Computed values

Compound  Symmetry  Theory  Result
V3C2P  P63/mmc  r²SCAN  shear modulus 158 GPa; Young's modulus E 392 GPa; Poisson's ratio ν 0.24; volumetric mass density 5.58 g/cm^3; B 253 GPa; A^U 0.39
Ru3Ta  I4/mmm, no. 139  r²SCAN  imaginary part of the interband dielectric function at 0.5 eV 134; imaginary part of the interband dielectric function at 0.75 eV 77; imaginary part of the interband dielectric function at 1 eV 63; imaginary part of the interband dielectric function at 1.25 eV 41; imaginary part of the interband dielectric function at 1.5 eV 37; imaginary part of the interband dielectric function at 2 eV 31
epsilon-zinc(II) hydroxide  -  r²SCAN  zz component of the Zn electric-field-gradient tensor in its principal axis system -1.91 ×10²¹ V/m²; η of the EFG at Zn 0.17; absolute value of eQV_zz/h at the zinc nucleus 5.62 MHz; highest-frequency Zn NQR line 1.68 MHz
BIn2Pd2Pt4  I4/mmm, no. 139  r²SCAN  shear modulus 30.1 GPa; Young's modulus E 85.8 GPa; Poisson's ratio ν 0.43; volumetric mass density 14.8 g/cm^3; B 196 GPa; A^U 3.4
BaOSeZn  Cmcm, no. 63  HSE  calculated energy band gap 3.0 eV
As3La2Ni4Sn  P-4m2, no. 115  r²SCAN  average QTAIM atomic volume of La 20.8 Å^3; average QTAIM atomic volume of Ni 14.0 Å^3; average QTAIM atomic volume of Sn 19.9 Å^3; average QTAIM atomic volume of As 20.1 Å^3
LiYb(CO3)2  C2/c  r²SCAN  magnitude of the Yb spin magnetic moment with spin-orbit coupling 0.81 Bohr magnetons
Ag2Au3La2  Cmcm, no. 63  r²SCAN  unscreened free-carrier plasma energy ħω_p 3.23 eV; smallest principal Drude plasma energy ħω_p 2.95 eV; lowest-energy plasmon 9.60 eV; quasi-static Q_LSPR (−ε1/ε2) at 633 nm 0.57; solar absorptivity of the opaque material 39 %; visible light transmission (VLT) through a 10 nm film 36 %
La3BS6  Cmc21  r2SCAN+SOC  magnitude of the valence-band spin splitting 5 meV; valence-band spin-splitting constant 0.05 eV Å; conduction-electron spin splitting 0.00 meV
PSnZr2  R3m, no. 160  r²SCAN  n(P 3p) per atom summed over filled states 3.6; occupied P 3p band center relative to the Fermi level -4.27 eV
ZnTiV(PO4)3  Cc  r2SCAN+U  mean Bader effective charge QB of Zn 1.48 e; mean Bader effective charge QB of Ti 2.48 e; mean Bader effective charge QB of V 2.08 e; mean Bader effective charge QB of P 3.90 e; mean Bader effective charge QB of O -1.48 e
B2NiO6Pd  R-3, no. 148  r2SCAN+U  Pugh's ductility index (B/G) 1.87; longitudinal acoustic velocity 7.71 km/s; transverse speed of sound 4.31 km/s; Debye-averaged speed of sound 4.80 km/s; Debye temp. 687 K; minimum lattice contribution to the thermal conductivity 2.1 W/mK